First-principles data

Task: estimate the rev-vdW-DF2 result for the MoCl4 adsorbate on the Si termination of Mo3Si(110) with an existing N(CH3)2 adlayer (3.7 N(CH3)2 nm⁻²) (lateral cell area: 1.35 nm²) (remark: this method missed its lab check on clean surfaces; the layer rearranges into a higher form than its reference, and a lower one may exist; it may split as it lands; the search may have missed a lower arrangement of the layer).
Answer: change in adsorption energy from the clean surface (positive if weaker) 0.51 eV

Q: What does HISS give for Sr on Ga's site in β-Ga2O3 (C2/m) (on the Ga site with 6 O neighbours at a mean 2.00 Å, net spin 1 μB at charge +2 and 2 μB at charge +1) (remark: the same atoms are lower as another defect; the spin is unsure; may be a broken-symmetry spin state; the carrier's state changes on the way, so the curve is extrapolated; from an extrapolated curve; such barriers missed their lab check, and real ones can be far lower)?
A: The classical capture barrier from the configuration-coordinate curves (electron capture at charge +2) is 1.60 eV.

Task: estimate the RPBE//rev-vdW-DF2 result for the reaction Mo((CH3)3CN)2(N(CH3)2)2* → Mo((CH3)3CN)(N(CH3)2)2* + (CH3)3CN* on Mo(321) precovered with 7.8 O per nm² (lateral cell area: 1.67 nm²) (remark: the clean surface's value is doubtful).
Answer: energy of the transition state less that on the clean surface, both relative to the gas 1.88 eV

Task: estimate the r2SCAN result for the point defect Pd_i in Ti2N (P4_2/mnm).
Answer: magnetic moment of Pd 0 μB, relaxation volume 14.6 Å³, shortest Pd-Ti distance 2.31 Å and shortest Pd-N distance 2.65 Å

Task: estimate the r2SCAN result for a Ga atom (neighbours O at 1.87, 1.87 and 1.87 Å; H at 1.53 Å; nearest metal Zn at 3.02 Å; 1.53 Å from the defect) at an O vacancy with one H 4.6 Å away (charge +1; as H on metal; the missing O was bonded to 1 In and 3 Zn; the metals nearest to the vacant site are Zn at 1.9 Å, Zn at 2.3 Å, In at 2.6 Å, Zn at 2.9 Å and Ga at 3.2 Å) in a-InGaZnO4 (cooling rate 270 K/ps) (remark: not checked against measurements; a learned potential made the glass; includes a lasting rearrangement of the glass; without the cell's charged background, about 0.2 eV higher per unit of positive charge; with the core hole its sign may differ).
Answer: initial-state Ga 1s binding-energy shift (relative to its element's mean in the defect-free film) -0.63 eV and initial-state Ga 1s binding-energy shift (relative to the same atom without the defect) -1.00 eV

Task: estimate the r²SCAN on HSE06 geometries result for the (Zn_Al–N_O) defect complex in alpha-Al2O3 (R-3c) (charge +1, spin 1/2, about C1 symmetry, nucleus: N with 1 O at 1.42 Å, 2 Al at 1.94 to 2.03 Å and 1 Zn at 2.22 Å, part of the defect and with the most spin) (remark: this charge is never the stable one).
Answer: quadrupole coupling eQVzz/h of ¹⁴N -7.46 MHz and net spin on the atom (in its Voronoi cell) 0.689 electrons

Task: estimate the r²SCAN ΔSCF on r²SCAN+rVV10 geometries result for a surface N atom (bonded to 3 Ga, and to Si of the adsorbate; 0.2 Å above the adsorbate-free surface's top heavy atom) beside reacted SiCl4 (split into Cl3Si (on Ga and N) and Cl (on Ga)) on clean (10-10) surface of GaN (at a coverage of 1.01/nm²) (remark: its lab check passed, but had no case like this; other products may be lower).
Answer: core-level N 1s binding energy (from the vacuum level of the adsorbate-free surface, calibrated to one measured line) 402.79 eV, core-level N 1s binding-energy shift (relative to the substrate's own line) 1.00 eV, initial-state part of the N 1s shift (relative to the substrate's own line) 0.72 eV and final-state (screening) part of the N 1s shift (relative to the substrate's own line) 0.28 eV

Task: estimate the CCSD(T)//ωB97X-D3(BJ) result for the gas-phase dissociative ionization e⁻ + InMe2(OAc) → InMe(OAc)⁺ + CH3 + 2 e⁻ (remark: not checked against measurements).
Answer: thermochemical threshold energy at 0 K 9.30 eV

Task: estimate the rev-vdW-DF2 result for the band of the O-H stretch of hydrogen-bonded OH bonded to Si (one mode per cell) at the reacting site after the step O-MoCl3(OH)* + H2O → O-MoCl2(OH)2* + HCl (earlier: MoCl5 binds at O-H and loses Cl as HCl, then H2O replaces the grafted group's Cl with OH, releasing HCl) on SiO2(101) (α-cristobalite, 4.9 single silanols/nm²) (A_cell = 1.6 nm²) (remark: such values missed their lab check in r2SCAN+rVV10; the product may have lower forms).
Answer: harmonic wavenumber 3418 cm-1

Q: What does PBEsol give for Sc/Mo co-substituted Pca2₁ ZrO2 (Sc on 6.25% of cation sites, Mo on 3.12% of cation sites) (σ = 0, one Zr29Sc2MoO64 SQS supercell, coherent polarization reversal with polar/spacer layer exchange) (remark: not checked against measurements)?
A: The energy of the reversed state relative to the start, with the dopants left in place is 1.9 meV per formula unit and the spontaneous polarization (half the charge switched along c) is 53.7 μC/cm².

Task: estimate the r²SCAN+rVV10 result for Pt_4 on clean TiC(100) (not reacted with the substrate) (remark: this method missed its lab check).
Answer: energy of the heaped or upright form less the flat-lying form 0.28 eV

Q: What does r2SCAN give for an added Ga atom in MoN (Pnma) (having taken the site of one N, which it pushed off)?
A: The Bader charge of Ga is -0.33 e, the magnetic moment of Ga is 0 μB, the relaxation volume is 21.0 Å³, the shortest Ga-Mo distance is 2.36 Å and the shortest Ga-N distance is 2.60 Å.

Task: estimate the LAK ΔSCF on r²SCAN geometries result for an In atom (with a share of the trapped electrons; neighbours O at 2.09, 2.22, 2.28 and 2.32 Å; nearest metal In at 2.69 Å; 5.01 Å from the defect) at interstitial H (charge -1; as a hydroxyl; nearest metals Ga at 2.4 Å, Ga at 2.6 Å, In at 2.7 Å, Ga at 2.9 Å and In at 2.9 Å) in In-Ga-O in the amorphous phase (In:Ga at. ratio 1:2) (remark: not checked against measurements; a learned potential made the glass; metals trap two of the electrons, and in HSE06 such forms are almost never as stable as charge +1; includes a lasting rearrangement of the glass; without the cell's charged background, about 0.2 eV higher per unit of positive charge).
Answer: core-level In 3d binding-energy shift (relative to its element's mean in the defect-free film) -0.33 eV

Task: estimate the LAK ΔSCF on r²SCAN geometries result for a Ga atom (with a share of the trapped electrons; neighbours O at 1.87, 1.93 and 2.10 Å; H at 1.82 Å; nearest metal In at 2.77 Å; 1.59 Å from the defect) at an O vacancy holding one H (charge -1; as H on metal; the missing O was bonded to 2 In and 1 Ga; nearest metals Ga at 1.6 Å, In at 1.7 Å, In at 2.4 Å, Zn at 3.3 Å and Zn at 3.7 Å) in amorphous In-Ga-Zn oxide (In:Ga:Zn = 5:1:6) (remark: not checked against measurements; a learned potential made the glass; it may ionize in a larger cell; metals trap two of the electrons, and in HSE06 such forms are almost never as stable as charge +1; without the cell's charged background, about 0.2 eV higher per unit of positive charge).
Answer: core-level Ga 2p binding-energy shift (relative to its element's mean in the defect-free film) -0.54 eV

Q: What does PBE0-D3(BJ)/SMD//B3LYP-D4 give for acid hydrolysis of the Hf–N bond by aqueous H3O⁺ in the HfF3-NH2 cluster model of an oxidized hafnium nitride surface (3 extra explicit H2O, [etchant] = 1 M, hydrolysis pathway) (remark: this method missed its lab check; the metal has fewer neighbors than in many solids, so may react far more easily than its film; the metal may hold too few waters; ωB97M-V's barriers on metals are below measured ones)?
A: The Gibbs energy barrier at 25 °C (largest rise from the reactants or any minimum reached first) is 51.2 kJ/mol and the log10 of the Eyring rate per bond in s⁻¹ (25 °C, 1 mol/L of etchant) is 3.8.

Task: estimate the RPBE on rescaled r²SCAN geometries result for an unsupported (10-11) film with a thickness of 2.95 nm, made of Re (P6_3/mmc) (28 atomic planes, top and bottom Re-terminated and truncated 0.35 Å above the next plane, [1-210] transport at 300 K) (remark: not checked against measurements).
Answer: ballistic conductance per width (Fermi level shifted by -0.2 eV) 35.7 G₀/nm, ballistic conductance per width (Fermi level shifted by -0.1 eV) 35.4 G₀/nm, ballistic conductance per width (Fermi level shifted by +0.1 eV) 35.2 G₀/nm and ballistic conductance per width (Fermi level shifted by +0.2 eV) 34.9 G₀/nm

Task: estimate the rev-vdW-DF2 result for the elementary step CH3C(C)OH* + * → CH2C(C)OH* + H* on Ir(100) (remark: this method missed its lab check).
Answer: activation barrier from the adsorbed reactant 0.96 eV

Q: What does LAK on r²SCAN geometries give for an O atom (bonded to 1 Ga and 3 Zn at 1.87 to 2.14 Å) in Ga-Zn-O in the amorphous phase (Ga:Zn at. ratio 1:2) (undefected host, quenched structure no. 5) (remark: such values missed their lab check; a learned potential made the glass)?
A: The quadrupole coupling C_Q of ¹⁷O is 2.20 MHz.

Task: estimate the r2SCAN result for He_i at the 90° Shockley partial in Ge (Fd-3m) (Burgers vector 1/6⟨112⟩, line along ⟨110⟩, glide plane (111), core structure: glide set, with the double-period reconstruction, one defect per 16.1 Å of line).
Answer: distance from He to its nearest atom (at the core, charge 0) 2.74 Å, Löwdin charge of He (at the core, charge 0) 0.04 e, distance of its best site from the core's centre (charge 0) 2.0 Å and excess Voronoi volume of its best site in the clean core (charge 0) 3.8 %

Q: What does HSE06 on r²SCAN geometries (VASP) give for interstitial copper at an intrinsic stacking fault on the (111) plane of AlSb (F-43m) (net charge +1, measured from its minimum-energy bulk position on whichever side of the polar fault is lower in energy) (remark: not checked against measurements; uncertain by about 0.005 eV from the potential step across the fault)?
A: The site energy (0.0 Å from the fault's middle, beside 3 Al and 3 Sb) is -0.053 eV.

Task: estimate the HISS result for an O dangling bond (backed by one Si) with added H near the interface of SiO2 on Si(111) (model 2) (z = 0.7 Å into amorphous SiO2, with z = 0 at interface 2) (remark: one site in one model; a lower structure may be missing; the same calculation in HSE06 missed its lab check).
Answer: passivation reaction energy (negative if exothermic) exchanging atoms with H2 molecules (Fermi level at mid-gap of Si) -2.27 eV

Q: What does rev-vdW-DF2 give for the band of the umbrella of CH3 bonded to Al (one mode per cell) at the reacting site before the step AlMe2* → AlMe* + Me* (earlier: AlMe3 monomer dissociates at its bond to Me) on bare Ru(0001) (1.0 nm² cell) (remark: not checked against measurements; one Me had left the Al atom beforehand, which the equation doesn't show; other bonds also changed, which the equation doesn't show)?
A: The infrared intensity (per cell, field normal to the surface) is 12 km/mol.

Task: estimate the HSE06 result for the point defect Ir_Zr in monoclinic ZrO2 (P2_1/c) (charge +3, spin 2, about C1 symmetry, nucleus: O with 1 Ir at 1.86 Å and 2 Zr at 2.20 to 2.26 Å, 1.86 Å from the atom with the most spin).
Answer: principal ¹⁷O hyperfine value (smallest in size) 6.65 MHz, principal ¹⁷O hyperfine value (middle in size) -9.66 MHz, principal ¹⁷O hyperfine value (largest in size) -16.6 MHz and core-polarization part of the isotropic ¹⁷O hyperfine coupling 10.4 MHz

Task: estimate the PBEsol + harmonic transition-state theory on rescaled r²SCAN geometries and vibrations result for Ar migration by the interstitial mechanism in Ti (P63/mmc) (in the slowest direction, along [001]) (remark: not checked against measurements; most of the impurity would be trapped at vacancies, so a measured diffusivity would be lower).
Answer: log10 of the diffusivity in m²/s (100 °C) -19.2, log10 of the diffusivity in m²/s (400 °C) -13.2, log10 of the diffusivity in m²/s (800 °C) -10.5, activation energy of diffusion (Arrhenius slope at 400 °C) 1.00 eV and log10 of the diffusion prefactor D0 in m²/s (400 °C) -5.8

Task: estimate the HISS result for near-interface N_O in an a-HfO2/a-In3GaZn2O8 stack (z = 6.4 Å into amorphous In3GaZn2O8, with z = 0 at interface 1) (remark: one site in one model; shallow levels aren't counted; includes a wider rearrangement of the stack; a more oxidized form may be more stable; its depth differs with its charge).
Answer: stable charge with the Fermi level at the VBM of amorphous In3GaZn2O8 5 e

Q: What does rev-vdW-DF2//r²SCAN+rVV10 give for the reaction Hf* + 4 F* + C2H6(g) → Hf vacancy + HfF3(C2H5)(g) + HF(g) at a top Hf atom (originally bonded to 6 F; already out on the surface, 6.3 Å from its lattice site) on fluorinated monoclinic HfO2(-111), with 18.3 F per nm² (in a rebuilt form of the surface, 1.31 nm² cell) (remark: r2SCAN+rVV10 missed its lab check on which materials etch; the surface has many rebuilt forms, and lower ones may exist; the surface is metastable, as it has a lower form)?
A: The overall reaction energy per atom removed is 4.29 eV.

Q: What does HSE06 give for the (Hf_Al–Ge_Al) defect complex in wurtzite AlN (charge -1, spin 1/2, about Cs symmetry, nucleus: Al with 4 N at 1.86 to 1.90 Å, 3.33 Å from the atom with the most spin, mean of 2 alike)?
A: The net spin on the atom (in its Voronoi cell) is 0.007 electrons, the net s spin on the atom (in its PAW sphere) is 0.003 electrons, the net p spin on the atom (in its PAW sphere) is 0.003 electrons and the net d spin on the atom (in its PAW sphere) is 0.001 electrons.

Q: What does HSE06 give for Be on B's site next to a vacancy of N in h-BN (P63/mmc) (at the measured lattice, charge +1, spin 1/2, about Cs symmetry, nucleus: B with 3 N at 1.42 to 1.45 Å, 2.53 Å from the atom with the most spin) (remark: this charge is never the stable one; in a test radical the isotropic part was over 25% off the all-electron value)?
A: The principal ¹¹B hyperfine value (smallest in size) is 23.4 MHz, the principal ¹¹B hyperfine value (middle in size) is 23.9 MHz, the principal ¹¹B hyperfine value (largest in size) is 28.4 MHz and the core-polarization part of the isotropic ¹¹B hyperfine coupling is 0.48 MHz.

Task: estimate the r2SCAN result for tantalum-doped P6₃mc ZnO with 1.39% substitution on the zinc sublattice (5.9×10²⁰ dopant atoms/cm³) (ordered neutral dopants, r2SCAN lattice parameters of the pristine host, site symmetry 3m, spin-orbit coupling neglected) (remark: the same calculation in HSE06 missed its lab check; another form is close in energy, and other methods may prefer it).
Answer: calculated change in the band gap (undoped host with as many electrons in jellium) -0.012 eV, rise of the absorption edge (undoped host with as many electrons in jellium) 0.947 eV, optical effective mass (undoped host with as many electrons in jellium) 0.395 m_e and unscreened plasma energy (undoped host with as many electrons in jellium) 1.43 eV

Task: estimate the rev-vdW-DF2 result for dissociation of adsorbed Al(CH3)Cl into adsorbed AlCl and CH3 on the Al-terminated (110) surface of D0₂₃ ZrAl3 (remark: this method missed its lab check; the top lies below the separated reactants or products).
Answer: activation barrier from the adsorbed reactant 0.41 eV

Q: What does rev-vdW-DF2 give for SiH3N(CH3)2 on Co/Si-terminated CoSi(100) with 3.2 Me-amd nm⁻² preadsorbed (1.56 nm² cell, Me-amd: N,N'-dimethylacetamidinate) (remark: it may split as it lands; the layer has a lower arrangement that the search missed)?
A: The net Bader charge on the adsorbate is -0.17 e, the work function change on adsorption is 0.08 eV and the highest harmonic wavenumber of the adsorbate is 3082 cm-1.

Task: estimate the r²SCAN+rVV10 result for a free-standing (001) film of 6 cation layers cut from tetragonal (P42/nmc) HfO2 (indexed on a 3.6 × 3.6 × 5.2 Å cell, with 1 HCl taken up on each face per 25 Å² cell) (remark: not checked against measurements; the film left that phase as it relaxed, and what it became depends on the search).
Answer: excess stress per face along the cell's 5.04 Å edge (positive if tensile) -3.96 N/m